ZnTe with Li impurities at 10^19 cm⁻³, grown at 1000 °C under conditions corresponding to 1 on a scale from anion-poor (0) to anion-rich (1) by our DFT code (r²SCAN) → decimal logarithm of the hole number density per cubic centimetre 19.54, acceptor ionization energy 0.0447 eV, decimal logarithm of the solubility in atoms per cubic centimetre 20.75, chemical-potential supersaturation -0.669 eV
germanium containing 10^15.5 Ga atoms/cm³ and 10^16 Sb atoms/cm³, heat-treated at 300 °C following growth in a 10^−1 bar hydrogen ambient at 900 °C by VASP (PBEsol with hybrid band edges) → decimal logarithm of the hole number density per cubic centimetre 11.28, acceptor ionization energy 0.00817 eV, log10 of the compensating charge density in cm⁻³ 16, chemical-potential supersaturation -0.863 eV
WSe$_{2}$ with Ta impurities at 10^20.7 cm⁻³, grown at 900 °C under conditions corresponding to 0.6 on a scale from anion-poor (0) to anion-rich (1) by VASP (PBEsol with hybrid band edges) → decimal logarithm of the hole number density per cubic centimetre 20.70, decimal logarithm of the solubility in atoms per cubic centimetre 20.66, chemical-potential supersaturation 0.0215 eV
Ge grown at 700 °C and doped with Ga to 10^19.88 cm⁻³ by VASP (PBEsol with hybrid band edges) → decimal logarithm of the hole number density per cubic centimetre 19.88, acceptor ionization energy 0.00817 eV, decimal logarithm of the solubility in atoms per cubic centimetre 20.49, chemical-potential supersaturation -0.356 eV